Calculations on Pd3Cu [No. 65] (biaxial ε∥ = -1.6%, (001) plane) with MEAM (force field) yield an energy relative to the unstrained cell of 5.038 meV/atom and a mean in-plane stress, positive in tension of -3.636 GPa.
Calculations on Sr3SiS [No. 156] with MACE-MPA-0 (machine-learned potential) yield a lowest optical phonon at the zone centre (negative if imaginary) of 42.66 cm⁻¹.
Calculations on Fe2Co3PtNi6 [Pm] (-1% biaxial strain in the (010) plane) with PBEsol yield a volume of 11 Å³/atom.
Calculations on InPbS2 [No. 123] with AM05 yield a density of states within about 0.2 eV of the Fermi level of 0.290 states/eV per atom and a mean Fermi velocity of 6.238 10⁵ m/s.